First-principles data

According to harmonic transition-state theory on rev-vdW-DF2, the elementary step CH2C* → CHC* + H* on the N-terminated (10-11) surface of ε-phase TaN (remark: this method missed its lab check on barriers) has a log10 of the forward rate constant in s⁻¹ at 200 °C of 7.4, a log10 of the forward rate constant in s⁻¹ at 300 °C of 8.4, a log10 of the forward rate constant in s⁻¹ at 400 °C of 9.0 and a log10(k_rev/s⁻¹) at 300 °C, per site at unit coverages of 3.6. At the harmonic transition-state theory on RPBE//rev-vdW-DF2 level, the reaction CNH* → CN* + H* on Mo(321) shows a log10 of the forward rate constant in s⁻¹ at 200 °C of 3.1, a log10 of the forward rate constant in s⁻¹ at 300 °C of 4.9, a log10 of the forward rate constant in s⁻¹ at 400 °C of 6.2 and a log10(k_rev/s⁻¹) at 300 °C, per site at unit coverages of -3.0. At the harmonic transition-state theory on r2SCAN+rVV10//rev-vdW-DF2 level, the elementary step CH3NHCH2* + * → CH3NHCH* + H* on Ru(10-11) (remark: the same calculation in rev-vdW-DF2 missed its lab check on barriers) shows a log10 of the forward rate constant in s⁻¹ at 200 °C of 10.3, a log10 of the forward rate constant in s⁻¹ at 300 °C of 10.8, a log10 of the forward rate constant in s⁻¹ at 400 °C of 11.2 and a log10(k_rev/s⁻¹) at 300 °C, per site at unit coverages of 6.6. At the harmonic transition-state theory on RPBE//rev-vdW-DF2 level, Hf(HBr)(NH)(a) → Hf(NH)(a) + HBr(a), HfN(100), Hf/N termination (remark: the program warned about an electronic state; a pose with a barely broken bond is lower; a lower path, on which other bonds change too, may exist; a reactant or product has no intact minimum) shows a log10 of the forward rate constant in s⁻¹ at 200 °C of 3.9, a log10 of the forward rate constant in s⁻¹ at 300 °C of 5.4 and a log10 of the forward rate constant in s⁻¹ at 400 °C of 6.4. According to harmonic transition-state theory on rev-vdW-DF2, the surface reaction SiH3Cl* → SiH3* + Cl* on the Ni-terminated δ-Ni2Si(100) surface (axes b < a < c) (remark: this method missed its lab check on barriers; the barrier may be too low, as DFT didn't follow the whole path; it probably has a faster way to split) has a log10 of the forward rate constant in s⁻¹ at 200 °C of 6.5, a log10 of the forward rate constant in s⁻¹ at 300 °C of 7.6, a log10 of the forward rate constant in s⁻¹ at 400 °C of 8.4, a log10(k_rev/s⁻¹) at 300 °C, per site at unit coverages of 2.9 and a log10 of the reaction probability per incident gas molecule at 300 °C of 0.0. According to harmonic transition-state theory on RPBE//rev-vdW-DF2, loss of a C atom from CH2C* to the Al/Sc-terminated Al3Sc(111) surface, leaving CH2* + C* has a log10 of the forward rate constant in s⁻¹ at 200 °C of -6.7, a log10 of the forward rate constant in s⁻¹ at 300 °C of -3.2 and a log10 of the forward rate constant in s⁻¹ at 400 °C of -0.8. According to harmonic transition-state theory on optB88-vdW//rev-vdW-DF2, CH2CCHC(CH2)OH_ad → CH2CCHC(CH2)O_ad + H_ad on the (010) facet of ScSi terminated by both Sc and Si (axis lengths c < a < b) (remark: the same calculation in rev-vdW-DF2 missed its lab check on barriers) has a log10 of the forward rate constant in s⁻¹ at 200 °C of 9.6, a log10 of the forward rate constant in s⁻¹ at 300 °C of 10.2, a log10 of the forward rate constant in s⁻¹ at 400 °C of 10.6, a log10(k_rev/s⁻¹) at 300 °C, per site at unit coverages of -1.6 and a log10 of the reaction probability per incident gas molecule at 300 °C of 0.0. According to harmonic transition-state theory on rev-vdW-DF2, the surface reaction Mo(NH2)(CO)2(ads) → Mo(CO)2(ads) + NH2(ads) on Mo/N-terminated β-Mo2N(001) (remark: this method missed its lab check on barriers; the surface itself rearranges) has a log10 of the forward rate constant in s⁻¹ at 200 °C of -2.4, a log10 of the forward rate constant in s⁻¹ at 300 °C of 0.2, a log10 of the forward rate constant in s⁻¹ at 400 °C of 2.1 and a log10(k_rev/s⁻¹) at 300 °C, per site at unit coverages of 3.4. According to harmonic transition-state theory on RPBE//rev-vdW-DF2, the reaction AlH3Cl* → AlH2Cl* + H* on Al/Ir-terminated IrAl(110) (remark: a bond is so stretched that an adsorbate may be little more than its pieces; the barrier may be too low, as DFT didn't follow the whole path) has a log10 of the forward rate constant in s⁻¹ at 200 °C of 12.3, a log10 of the forward rate constant in s⁻¹ at 300 °C of 12.4, a log10 of the forward rate constant in s⁻¹ at 400 °C of 12.5 and a log10(k_rev/s⁻¹) at 300 °C, per site at unit coverages of 4.9. At the harmonic transition-state theory on RPBE//rev-vdW-DF2 level, bromine loss from adsorbed SiBrCl2 (SiBrCl2* → SiCl2* + Br*) on the Si/Ti-terminated C54-TiSi2(131) slab with bulk axes a < b < c shows a log10 of the forward rate constant in s⁻¹ at 200 °C of 12.2, a log10 of the forward rate constant in s⁻¹ at 300 °C of 12.3, a log10 of the forward rate constant in s⁻¹ at 400 °C of 12.3 and a log10(k_rev/s⁻¹) at 300 °C, per site at unit coverages of 2.8. According to harmonic transition-state theory on optB88-vdW//rev-vdW-DF2, the reaction AlCpCl* → Al(Cp)* + Cl* on Al-terminated θ-CuAl2(001) (remark: the same calculation in rev-vdW-DF2 missed its lab check on barriers) has a log10 of the forward rate constant in s⁻¹ at 200 °C of 5.7, a log10 of the forward rate constant in s⁻¹ at 300 °C of 6.6, a log10 of the forward rate constant in s⁻¹ at 400 °C of 7.2 and a log10(k_rev/s⁻¹) at 300 °C, per site at unit coverages of 7.5. At the harmonic transition-state theory on RPBE//rev-vdW-DF2 level, the elementary step PH2* + * → PH* + H* on Ir(111) shows a log10 of the forward rate constant in s⁻¹ at 200 °C of 10.2, a log10 of the forward rate constant in s⁻¹ at 300 °C of 10.7, a log10 of the forward rate constant in s⁻¹ at 400 °C of 11.0 and a log10(k_rev/s⁻¹) at 300 °C, per site at unit coverages of 5.5. At the harmonic transition-state theory on rev-vdW-DF2 level, the reaction SiCl3F* → SiCl3* + F* on Si-terminated Mo5Si3(110) (remark: this method missed its lab check on barriers) shows a log10 of the forward rate constant in s⁻¹ at 200 °C of 3.2, a log10 of the forward rate constant in s⁻¹ at 300 °C of 4.8, a log10 of the forward rate constant in s⁻¹ at 400 °C of 5.8, a log10(k_rev/s⁻¹) at 300 °C, per site at unit coverages of -0.9 and a log10 of the reaction probability per incident gas molecule at 300 °C of -8.4. According to harmonic transition-state theory on optB88-vdW//rev-vdW-DF2, the reaction Rh(acac)3* → Rh(CH3C(O)CHC(CH2)O)(acac)2* + H* on Rh(111) precovered with 2.5 CH3 per nm² (1.57 nm² cell, acac: acetylacetonate) (remark: the same calculation in rev-vdW-DF2 missed its lab check on clean surfaces' barriers; the search may have missed a lower arrangement of the layer; may be too fast, as any rise to the separated fragments isn't counted) has a log10 of the forward rate constant in s⁻¹ at 200 °C of 9.2, a log10 of the forward rate constant in s⁻¹ at 300 °C of 10.0 and a log10 of the forward rate constant in s⁻¹ at 400 °C of 10.5. According to harmonic transition-state theory on optB88-vdW//rev-vdW-DF2, the reaction Ti(N(CH3)2)3(Cp)* + H* → Ti(N(CH3)2)2(Cp)* + HN(CH3)2* on Al-terminated γ-TiAl(110) (remark: the same calculation in rev-vdW-DF2 missed its lab check on barriers; only an estimate, as no saddle converged) has a log10 of the forward rate constant in s⁻¹ at 200 °C, per site at unit coverages of -2.0, a log10 of the forward rate constant in s⁻¹ at 300 °C, per site at unit coverages of 0.5, a log10 of the forward rate constant in s⁻¹ at 400 °C, per site at unit coverages of 2.2 and a log10(k_rev/s⁻¹) at 300 °C, per site at unit coverages of -6.9. According to harmonic transition-state theory on RPBE//rev-vdW-DF2, W(CO)(a) → W(a) + CO(a) on the (112) face of tetragonal WSi2 terminated by Si has a log10 of the forward rate constant in s⁻¹ at 200 °C of -3.7, a log10 of the forward rate constant in s⁻¹ at 300 °C of -1.0, a log10 of the forward rate constant in s⁻¹ at 400 °C of 0.9 and a log10(k_rev/s⁻¹) at 300 °C, per site at unit coverages of 12.5. According to harmonic transition-state theory on rev-vdW-DF2, the reaction Ru(acac)(CO)* → Ru(CO)* + acac* on Ru/Si-terminated CsCl-type RuSi(110) (acac: acetylacetonate) (remark: this method missed its lab check on barriers) has a log10 of the forward rate constant in s⁻¹ at 200 °C of 1.6, a log10 of the forward rate constant in s⁻¹ at 300 °C of 3.8, a log10 of the forward rate constant in s⁻¹ at 400 °C of 5.3 and a log10(k_rev/s⁻¹) at 300 °C, per site at unit coverages of 11.9. According to harmonic transition-state theory on optB88-vdW//rev-vdW-DF2, the CH3CH(CH3)NCHCNC(CH2)CH3 + O → CH3CH(CH3)NCHCNC(CH2)CH2 + OH reaction with all species adsorbed on Ni(111) (remark: the same calculation in rev-vdW-DF2 missed its lab check on barriers; the barrier may be too low, as DFT didn't follow the whole path) has a log10 of the forward rate constant in s⁻¹ at 200 °C, per site at unit coverages of 0.8, a log10 of the forward rate constant in s⁻¹ at 300 °C, per site at unit coverages of 2.8, a log10 of the forward rate constant in s⁻¹ at 400 °C, per site at unit coverages of 4.3 and a log10(k_rev/s⁻¹) at 300 °C, per site at unit coverages of 3.5. According to harmonic transition-state theory on r2SCAN+rVV10//rev-vdW-DF2, the surface dissociation step CH3CCHCCH2* + * → CH3CCHCCH* + H* on Al/Co-terminated CoAl(110) (remark: the same calculation in rev-vdW-DF2 missed its lab check on barriers; the slab's lower magnetic state isn't used) has a log10 of the forward rate constant in s⁻¹ at 200 °C of 12.9, a log10 of the forward rate constant in s⁻¹ at 300 °C of 12.9, a log10 of the forward rate constant in s⁻¹ at 400 °C of 13.0 and a log10(k_rev/s⁻¹) at 300 °C, per site at unit coverages of 4.2. At the harmonic transition-state theory on r2SCAN+rVV10//rev-vdW-DF2 level, the reaction Ni(acac)2* → Ni(CH3C(O)CC(CH3)O)(acac)* + H* on Al/Ni-terminated NiAl(110) precovered with 21.9 Ni per nm² (1.64 nm² cell, acac: acetylacetonate) (remark: the same calculation in rev-vdW-DF2 missed its lab check on clean surfaces' barriers; may include the slab's own magnetism; the program warned about an electronic state; the surface itself rearranges; may be too fast, as any rise to the separated fragments isn't counted) shows a log10 of the forward rate constant in s⁻¹ at 200 °C of 3.7, a log10 of the forward rate constant in s⁻¹ at 300 °C of 5.3 and a log10 of the forward rate constant in s⁻¹ at 400 °C of 6.4. At the harmonic transition-state theory on RPBE//rev-vdW-DF2 level, the CH3C(N)NC(CH2)CH2O + O → CH3C(N)NC(CH2)CHO + OH reaction with all species adsorbed on Cu(111) shows a log10 of the forward rate constant in s⁻¹ at 200 °C, per site at unit coverages of 2.6, a log10 of the forward rate constant in s⁻¹ at 300 °C, per site at unit coverages of 4.4, a log10 of the forward rate constant in s⁻¹ at 400 °C, per site at unit coverages of 5.7 and a log10(k_rev/s⁻¹) at 300 °C, per site at unit coverages of 2.9. At the harmonic transition-state theory on optB88-vdW//rev-vdW-DF2 level, the elementary step CH3F* + * → CH3* + F* on NiSi2(111) with Si termination (remark: the same calculation in rev-vdW-DF2 missed its lab check on barriers; a structure isn't fully relaxed) shows a log10 of the forward rate constant in s⁻¹ at 200 °C of 6.2, a log10 of the forward rate constant in s⁻¹ at 300 °C of 7.3, a log10 of the forward rate constant in s⁻¹ at 400 °C of 8.0, a log10(k_rev/s⁻¹) at 300 °C, per site at unit coverages of -15.1 and a log10 of the reaction probability per incident gas molecule at 300 °C of -4.9. At the harmonic transition-state theory on r2SCAN+rVV10//rev-vdW-DF2 level, the reaction SiHOC(CH3)(CHC(CH3)(O))* → SiOC(CH3)(CHC(CH3)(O))* + H* on Co(0001) (remark: the same calculation in rev-vdW-DF2 missed its lab check on barriers) shows a log10 of the forward rate constant in s⁻¹ at 200 °C of 5.2, a log10 of the forward rate constant in s⁻¹ at 300 °C of 6.6, a log10 of the forward rate constant in s⁻¹ at 400 °C of 7.6 and a log10(k_rev/s⁻¹) at 300 °C, per site at unit coverages of 7.6. According to harmonic transition-state theory on RPBE//rev-vdW-DF2, the reaction Co(iPr-dad)* → Co(CH3CH(CH3)NCHCNCH(CH3)CH3)* + H* on Co/Si-terminated CoSi(100) (iPr-dad: 1,4-diisopropyl-1,4-diazabutadiene) (remark: the program warned about an electronic state) has a log10 of the forward rate constant in s⁻¹ at 200 °C of 11.7, a log10 of the forward rate constant in s⁻¹ at 300 °C of 12.0, a log10 of the forward rate constant in s⁻¹ at 400 °C of 12.2 and a log10(k_rev/s⁻¹) at 300 °C, per site at unit coverages of 13.1.